Computed values

A Sb_As center in monoclinic arsenic triselenide [P2_1/c] (Wyckoff 4e, CN = 3 (Se), ⟨d⟩ = 2.43 Å, best-case growth for incorporation, μ − μ(element) = -0.38 eV for Sb and 0 eV for As) was studied in r2SCAN+rVV10 with HSE06 band edges (remark: not checked against measurements), where its formation energy with Fermi level at valence band top (charge 0) equals 0.11 eV, its formation energy with Fermi level at valence band top (charge -2) equals 4.11 eV and its formation energy with Fermi level in mid gap equals 0.11 eV.

Within LAK on r2SCAN geometries, an O atom (neighbours Ga at 1.85 Å (which has 3 O), In at 2.14 Å (5 O), In at 2.19 Å (6 O); 3.09 Å from the defect) at an O vacancy (charge +1; the missing O was bonded to 3 Ga; nearest metals Ga at 1.6 Å, Ga at 1.8 Å, Ga at 2.4 Å, Ga at 3.6 Å and Ga at 3.7 Å) in amorphous 1:4:1 indium-gallium-zinc oxide (remark: not checked against measurements; a learned potential made the glass; this form is never the stable one in HSE06) is found to have an isotropic ¹⁷O hyperfine coupling of -46.0 MHz, a principal ¹⁷O hyperfine value (smallest in size) of -34.3 MHz, a principal ¹⁷O hyperfine value (middle in size) of -34.9 MHz and a principal ¹⁷O hyperfine value (largest in size) of -68.8 MHz.

An O atom (bonded to 2 Ga and 1 Zn; 3.51 Å from the defect) at an O vacancy holding two H (charge +2; as one H on metal and a hydroxyl; the missing O was bonded to 2 Ga and 1 Zn; nearest metals Ga at 1.7 Å, Ga at 2.1 Å, Zn at 2.2 Å, Zn at 3.3 Å and Zn at 3.5 Å) in amorphous gallium-zinc oxide (1:1 Ga:Zn) was studied in HSE06 on r2SCAN geometries (remark: such values missed their lab check; a learned potential made the glass), where its quadrupole coupling C_Q of ¹⁷O equals 5.30 MHz.

Within r2SCAN with semicore states, an In atom (bonded to 5 O at 2.09 to 2.23 Å) in amorphous InGaZnO4 (cooled at 3 K/ps) (defect-free, quenched sample 1) (remark: such values missed their lab check, which had only other elements; a learned potential made the glass) is found to have a quadrupole coupling C_Q of ¹¹⁵In of 409 MHz.